compound & space group & theory & energy of mixing from TiTe and HfTe in the P-6m2 structure [meV/atom] \\
\hline
ordered Hf$_{0.5}$Ti$_{0.5}$Te & P-62m & r²SCAN+rVV10+SOC & 16.04 \\